According to ωB97M-V/SMD//B3LYP-D4, the fourth intermediate in the aqueous cleavage of the Si-N bond of Si(NH2)2F-NHSiH3 (a cluster model of silicon nitride) by HF with H3PO4 (3 further explicit waters, etchant at 1 mol/L, its parts already together, associative path; at this point: adduct) has a Wiberg bond index (WBI) for the Si-N bond to the departing group of 0.48, a charge of the central Si in Knizia's intrinsic atomic orbital scheme of 1.86 e, an intrinsic atomic orbital (IAO) charge of the departing nitrogen of -0.95 e and a Wiberg bond index (WBI) for the new Si-O bond of 0.57.

According to ωB97M-V/SMD//B3LYP-D4, the third intermediate in the aqueous cleavage of the Si-N bond of Si(SiH3)(NH2)2-NHSiH3 (a cluster model of silicon-rich nitride) by water (3 further explicit waters, in pure water, associative path; at this point: adduct) has a Wiberg bond index (WBI) for the Si-N bond to the departing group of 0.35, a charge of the central Si in Knizia's intrinsic atomic orbital scheme of 1.38 e, an intrinsic atomic orbital (IAO) charge of the departing nitrogen of -0.94 e and a Wiberg bond index (WBI) for the new Si-O bond of 0.90.

At the ωB97M-V/SMD//B3LYP-D4 level, the first intermediate in the aqueous cleavage of the Si-N bond of Si(OPO(OH)2)(OH)2-NHSiH3 (a cluster model of nitride in phosphoric acid) by HF2⁻ (3 further explicit waters, etchant at 1 mol/L, associative path; at this point: adduct) shows a Wiberg bond index (WBI) for the Si-N bond to the departing group of 0.76, a charge of the central Si in Knizia's intrinsic atomic orbital scheme of 1.87 e, an intrinsic atomic orbital (IAO) charge of the departing nitrogen of -1.19 e and a Wiberg bond index (WBI) for the new Si-F bond of 0.48.

At the ωB97M-V/SMD//B3LYP-D4 level, the third saddle point on the path by which the H<sub>2</sub>PO<sub>4</sub>⁻ anion cleaves the Si–N bond of the silicon nitride model compound Si(NHSiH<sub>3</sub>)<sub>2</sub>F-NHSiH<sub>3</sub> in water (3 further explicit waters, etchant at 1 mol/L, associative path; at this point: Si-N breaks) shows a Wiberg bond index (WBI) for the Si-N bond to the departing group of 0.10, a charge of the central Si in Knizia's intrinsic atomic orbital scheme of 1.86 e and an intrinsic atomic orbital (IAO) charge of the departing nitrogen of -1.01 e.

According to ωB97M-V/SMD//B3LYP-D4, the second intermediate in the H<sub>3</sub>PO<sub>4</sub>-assisted hydrolysis of the Si–N bond of Si(NH<sub>2</sub>)(OH)<sub>2</sub>-NH<sub>2</sub> (silicon nitride cluster model) in aqueous solution (3 further explicit waters, etchant at 1 mol/L, associative path; at this point: adduct) has a Wiberg bond index (WBI) for the Si-N bond to the departing group of 0.41, a charge of the central Si in Knizia's intrinsic atomic orbital scheme of 1.82 e and an intrinsic atomic orbital (IAO) charge of the departing nitrogen of -0.77 e.

At the ωB97M-V/SMD//B3LYP-D4 level, the first intermediate in silicon nitride wet etching, modeled as aqueous Si-N hydrolysis of the Si(NHSiH<sub>3</sub>)<sub>3</sub>-NH<sub>2</sub> cluster with assistance from H<sub>3</sub>PO<sub>4</sub> (3 further explicit waters, etchant at 1 mol/L, associative path; at this point: adduct) shows a Wiberg bond index (WBI) for the Si-N bond to the departing group of 0.40, a charge of the central Si in Knizia's intrinsic atomic orbital scheme of 1.70 e, an intrinsic atomic orbital (IAO) charge of the departing nitrogen of -0.76 e and a Wiberg bond index (WBI) for the new Si-O bond of 0.46.

According to ωB97M-V/SMD//B3LYP-D4, the second activated complex formed as water breaks the Si–N bond of Si(NHSiH<sub>3</sub>)<sub>3</sub>-NH<sub>2</sub> (a cluster mimicking silicon nitride) with the help of HF in an aqueous medium (3 further explicit waters, etchant at 1 mol/L, associative path; at this point: Si-N breaks) has a Wiberg bond index (WBI) for the Si-N bond to the departing group of 0.20, a charge of the central Si in Knizia's intrinsic atomic orbital scheme of 1.74 e and an intrinsic atomic orbital (IAO) charge of the departing nitrogen of -0.81 e.

At the ωB97M-V/SMD//B3LYP-D4 level, the first intermediate (INT1) in the aqueous reaction of HF with Si(NH<sub>2</sub>)(OH)<sub>2</sub>-NHSiH<sub>3</sub> (silicon nitride cluster model, Si-N scission) (3 further explicit waters, etchant at 1 mol/L, associative path; at this point: adduct) shows a Wiberg bond index (WBI) for the Si-N bond to the departing group of 0.76, a charge of the central Si in Knizia's intrinsic atomic orbital scheme of 1.86 e, an intrinsic atomic orbital (IAO) charge of the departing nitrogen of -1.19 e and a Wiberg bond index (WBI) for the new Si-F bond of 0.49.

At the ωB97M-V/SMD//B3LYP-D4 level, the fifth intermediate in the aqueous cleavage of the Si-N bond of Si(NH2)3-NHSi(CH3)3 (a cluster model of SiCN) by H3PO4 (3 further explicit waters, etchant at 1 mol/L, associative path; at this point: adduct) shows a Wiberg bond index (WBI) for the Si-N bond to the departing group of 0.85, a charge of the central Si in Knizia's intrinsic atomic orbital scheme of 1.75 e, an intrinsic atomic orbital (IAO) charge of the departing nitrogen of -1.16 e and a Wiberg bond index (WBI) for the new Si-O bond of 0.78.

At the ωB97M-V/SMD//B3LYP-D4 level, the first intermediate in the aqueous cleavage of the Si-N bond of Si(OSiH3)3-NHSiH3 (a cluster model of silicon oxynitride) by HF2⁻ (3 further explicit waters, etchant at 1 mol/L, associative path; at this point: adduct) shows a Wiberg bond index (WBI) for the Si-N bond to the departing group of 0.72, a charge of the central Si in Knizia's intrinsic atomic orbital scheme of 1.84 e, an intrinsic atomic orbital (IAO) charge of the departing nitrogen of -1.16 e and a Wiberg bond index (WBI) for the new Si-F bond of 0.45.

According to ωB97M-V/SMD//B3LYP-D4, the fifth transition state in the aqueous cleavage of the Si-N bond of Si(NH2)2-NH in the ring Si(NH2)2NH(SiH2NH)2 (a cluster model of silicon nitride) by acid hydrolysis with H3O⁺ (3 further explicit waters, etchant at 1 mol/L, associative path; at this point: H transfer) has a Wiberg bond index (WBI) for the Si-N bond to the departing group of 0.45, a charge of the central Si in Knizia's intrinsic atomic orbital scheme of 1.75 e and an intrinsic atomic orbital (IAO) charge of the departing nitrogen of -0.96 e.

At the ωB97M-V/SMD//B3LYP-D4 level, the third transition state in the aqueous cleavage of the Si-N bond of Si(NH2)F2-NHSiH3 (a cluster model of silicon nitride) by F⁻ (3 further explicit waters, etchant at 1 mol/L, associative path; at this point: 2 H transfers) shows a Wiberg bond index (WBI) for the Si-N bond to the departing group of 0.76, a charge of the central Si in Knizia's intrinsic atomic orbital scheme of 1.88 e and an intrinsic atomic orbital (IAO) charge of the departing nitrogen of -1.19 e.

At the ωB97M-V/SMD//B3LYP-D4 level, the first transition state in the aqueous cleavage of the Si-N bond of Si(NH2)F2-NH2 (a cluster model of silicon nitride) by HF2⁻ (3 further explicit waters, etchant at 1 mol/L, associative path; at this point: Si-F forms) shows a Wiberg bond index (WBI) for the Si-N bond to the departing group of 0.83, a charge of the central Si in Knizia's intrinsic atomic orbital scheme of 1.97 e, an intrinsic atomic orbital (IAO) charge of the departing nitrogen of -1.04 e and a WBI(Si–F, forming) of 0.03.

At the ωB97M-V/SMD//B3LYP-D4 level, the third intermediate in the aqueous cleavage of the Si-N bond of Si(NH2)3-N(SiH3)2 (a cluster model of silicon nitride) by water (helped by NH3) (3 further explicit waters, etchant at 1 mol/L, associative path; at this point: adduct) shows a Wiberg bond index (WBI) for the Si-N bond to the departing group of 0.55, a charge of the central Si in Knizia's intrinsic atomic orbital scheme of 1.68 e, an intrinsic atomic orbital (IAO) charge of the departing nitrogen of -1.32 e and a Wiberg bond index (WBI) for the new Si-O bond of 0.82.

According to ωB97M-V/SMD//B3LYP-D4, the second transition state in the aqueous cleavage of the Si-N bond of Si(NH2)3-NHSi(OH)3 (a cluster model of silicon nitride) by OH⁻ (3 further explicit waters, etchant at 1 mol/L, associative path; at this point: 2 H transfers) has a Wiberg bond index (WBI) for the Si-N bond to the departing group of 0.71, a charge of the central Si in Knizia's intrinsic atomic orbital scheme of 1.71 e and an intrinsic atomic orbital (IAO) charge of the departing nitrogen of -1.20 e.

According to ωB97M-V/SMD//B3LYP-D4, the third transition state for H<sub>3</sub>PO<sub>4</sub>-assisted hydrolysis of the Si–N bond in the silicon nitride cluster model Si(NH<sub>2</sub>)<sub>3</sub>-NH<sub>2</sub> in aqueous solution (3 further explicit waters, etchant at 1 mol/L, associative path; at this point: 2 H transfers) has a Wiberg bond index (WBI) for the Si-N bond to the departing group of 0.44, a charge of the central Si in Knizia's intrinsic atomic orbital scheme of 1.73 e and an intrinsic atomic orbital (IAO) charge of the departing nitrogen of -0.77 e.

According to ωB97M-V/SMD//B3LYP-D4, the fourth intermediate in the aqueous cleavage of the Si-N bond of Si(NH2)F2-NHSiH3 (a cluster model of silicon nitride) by H3PO4 (3 further explicit waters, etchant at 1 mol/L, associative path; at this point: adduct) has a Wiberg bond index (WBI) for the Si-N bond to the departing group of 0.45, a charge of the central Si in Knizia's intrinsic atomic orbital scheme of 1.88 e and an intrinsic atomic orbital (IAO) charge of the departing nitrogen of -0.92 e.

At the ωB97M-V/SMD//B3LYP-D4 level, the second transition state in the aqueous cleavage of the Si-N bond of Si(OH)3-NHSiH3 (a cluster model of silicon nitride) by HCl (3 further explicit waters, etchant at 1 mol/L, its parts already together, associative path; at this point: Si-N breaks) shows a Wiberg bond index (WBI) for the Si-N bond to the departing group of 0.18, a charge of the central Si in Knizia's intrinsic atomic orbital scheme of 1.75 e and an intrinsic atomic orbital (IAO) charge of the departing nitrogen of -0.98 e.

According to ωB97M-V/SMD//B3LYP-D4, the first transition state for H3PO4-assisted hydrolysis of the Si–N bond in the silicon nitride cluster model Si(OH)3-NHSi(OH)3 in aqueous solution (3 further explicit waters, etchant at 1 mol/L, associative path; at this point: Si-O forms) has a Wiberg bond index (WBI) for the Si-N bond to the departing group of 0.50, a charge of the central Si in Knizia's intrinsic atomic orbital scheme of 1.88 e, an intrinsic atomic orbital (IAO) charge of the departing nitrogen of -0.97 e and a WBI(Si–O, forming) of 0.20.

According to ωB97M-V/SMD//B3LYP-D4, the second intermediate in the aqueous cleavage of the Si-N bond of Si(OSiH3)2(NH2)-NHSiH3 (a cluster model of silicon oxynitride) by H3PO4 (3 further explicit waters, etchant at 1 mol/L, associative path; at this point: adduct) has a Wiberg bond index (WBI) for the Si-N bond to the departing group of 0.45, a charge of the central Si in Knizia's intrinsic atomic orbital scheme of 1.85 e and an intrinsic atomic orbital (IAO) charge of the departing nitrogen of -0.94 e.

At the ωB97M-V/SMD//B3LYP-D4 level, the fourth transition state in the aqueous cleavage of the Si-N bond of SiF3-N(SiH3)2 (a cluster model of silicon nitride) by water (helped by NH4⁺) (3 further explicit waters, etchant at 1 mol/L, associative path; at this point: Si-N breaks) shows a Wiberg bond index (WBI) for the Si-N bond to the departing group of 0.25, a charge of the central Si in Knizia's intrinsic atomic orbital scheme of 2.03 e and an intrinsic atomic orbital (IAO) charge of the departing nitrogen of -1.13 e.

According to ωB97M-V/SMD//B3LYP-D4, the 2nd Si-N scission intermediate (Si nitride model cluster: Si(NH<sub>2</sub>)<sub>3</sub>-NHSiH<sub>3</sub>, etchant: HF, solvent: water) (3 further explicit waters, etchant at 1 mol/L, associative path; at this point: adduct) has a Wiberg bond index (WBI) for the Si-N bond to the departing group of 0.52, a charge of the central Si in Knizia's intrinsic atomic orbital scheme of 1.77 e, an intrinsic atomic orbital (IAO) charge of the departing nitrogen of -0.99 e and a Wiberg bond index (WBI) for the new Si-F bond of 0.48.

At the ωB97M-V/SMD//B3LYP-D4 level, the fourth transition state in the aqueous cleavage of the Si-N bond of Si(OH)2F-NHSiH3 (a cluster model of silicon nitride) by F⁻ (3 further explicit waters, etchant at 1 mol/L, associative path; at this point: Si-N breaks) shows a Wiberg bond index (WBI) for the Si-N bond to the departing group of 0.23, a charge of the central Si in Knizia's intrinsic atomic orbital scheme of 1.93 e and an intrinsic atomic orbital (IAO) charge of the departing nitrogen of -0.97 e.

According to ωB97M-V/SMD//B3LYP-D4, the second transition state in the aqueous cleavage of the Si-N bond of Si(OH)3-NHSiH3 (a cluster model of silicon nitride) by water (helped by H2PO4⁻) (3 further explicit waters, etchant at 1 mol/L, associative path; at this point: H transfer) has a Wiberg bond index (WBI) for the Si-N bond to the departing group of 0.40, a charge of the central Si in Knizia's intrinsic atomic orbital scheme of 1.85 e and an intrinsic atomic orbital (IAO) charge of the departing nitrogen of -0.94 e.

According to ωB97M-V/SMD//B3LYP-D4, the first transition structure in the reaction where the HF<sub>2</sub>⁻ anion cleaves the Si–N bond of Si(NH<sub>2</sub>)(OH)<sub>2</sub>–NHSiH<sub>3</sub> (a molecular model of silicon nitride) in water (3 further explicit waters, etchant at 1 mol/L, associative path; at this point: Si-F forms) has a Wiberg bond index (WBI) for the Si-N bond to the departing group of 0.82, a charge of the central Si in Knizia's intrinsic atomic orbital scheme of 1.86 e, an intrinsic atomic orbital (IAO) charge of the departing nitrogen of -1.19 e and a WBI(Si–F, forming) of 0.14.

According to ωB97M-V/SMD//B3LYP-D4, TS1 of Si-N scission by HF(aq) (silicon nitride modeled as the cluster Si(OH)<sub>3</sub>-NH<sub>2</sub>) (3 further explicit waters, etchant at 1 mol/L, associative path; at this point: Si-F forms) has a Wiberg bond index (WBI) for the Si-N bond to the departing group of 0.51, a charge of the central Si in Knizia's intrinsic atomic orbital scheme of 1.90 e, an intrinsic atomic orbital (IAO) charge of the departing nitrogen of -0.78 e and a WBI(Si–F, forming) of 0.15.

According to ωB97M-V/SMD//B3LYP-D4, the third intermediate in the aqueous cleavage of the Si-N bond of Si(NH2)-NH at a corner of the cage Si4(NH)6, whose other corners bear H (a cluster model of silicon nitride) by F⁻ (3 further explicit waters, etchant at 1 mol/L, associative path; at this point: adduct) has a Wiberg bond index (WBI) for the Si-N bond to the departing group of 0.37, a charge of the central Si in Knizia's intrinsic atomic orbital scheme of 1.75 e, an intrinsic atomic orbital (IAO) charge of the departing nitrogen of -0.97 e and a Wiberg bond index (WBI) for the new Si-F bond of 0.48.

According to ωB97M-V/SMD//B3LYP-D4, the fifth intermediate in the aqueous cleavage of the Si-N bond of Si(NHSiH3)2F-NHSiH3 (a cluster model of silicon nitride) by HF with HCl (3 further explicit waters, etchant at 1 mol/L, its parts already together, associative path; at this point: adduct) has a Wiberg bond index (WBI) for the Si-N bond to the departing group of 0.46, a charge of the central Si in Knizia's intrinsic atomic orbital scheme of 1.83 e, an intrinsic atomic orbital (IAO) charge of the departing nitrogen of -0.92 e and a Wiberg bond index (WBI) for the new Si-O bond of 0.61.

According to ωB97M-V/SMD//B3LYP-D4, the third saddle point on the path by which the NH<sub>2</sub>O⁻ anion cleaves the Si–N bond of the silicon nitride model compound Si(OH)<sub>3</sub>-NH<sub>2</sub> in water (3 further explicit waters, etchant at 1 mol/L, associative path; at this point: H transfer) has a Wiberg bond index (WBI) for the Si-N bond to the departing group of 0.37, a charge of the central Si in Knizia's intrinsic atomic orbital scheme of 1.83 e and an intrinsic atomic orbital (IAO) charge of the departing nitrogen of -0.77 e.

At the ωB97M-V/SMD//B3LYP-D4 level, the third transition state in the aqueous cleavage of the Si-N bond of Si(NH2)2F-NHSiH3 (a cluster model of silicon nitride) by water (helped by H2PO4⁻) (3 further explicit waters, etchant at 1 mol/L, associative path; at this point: H transfer) shows a Wiberg bond index (WBI) for the Si-N bond to the departing group of 0.80, a charge of the central Si in Knizia's intrinsic atomic orbital scheme of 1.81 e and an intrinsic atomic orbital (IAO) charge of the departing nitrogen of -1.18 e.

At the ωB97M-V/SMD//B3LYP-D4 level, the first transition state in the aqueous cleavage of the Si-N bond of Si(OH)3-NHSi(OH)3 (a cluster model of silicon nitride) by HF with H3O⁺ (3 further explicit waters, etchant at 1 mol/L, its parts already together, associative path; at this point: Si-F forms and 2 H transfers) shows a Wiberg bond index (WBI) for the Si-N bond to the departing group of 0.49, a charge of the central Si in Knizia's intrinsic atomic orbital scheme of 1.90 e, an intrinsic atomic orbital (IAO) charge of the departing nitrogen of -0.97 e and a WBI(Si–F, forming) of 0.20.

According to ωB97M-V/SMD//B3LYP-D4, the third intermediate in the aqueous cleavage of the Si-N bond of Si(NH2)3-NHSi(OH)3 (a cluster model of silicon nitride) by F⁻ (3 further explicit waters, etchant at 1 mol/L, associative path; at this point: adduct) has a Wiberg bond index (WBI) for the Si-N bond to the departing group of 0.55, a charge of the central Si in Knizia's intrinsic atomic orbital scheme of 1.78 e, an intrinsic atomic orbital (IAO) charge of the departing nitrogen of -0.98 e and a Wiberg bond index (WBI) for the new Si-F bond of 0.49.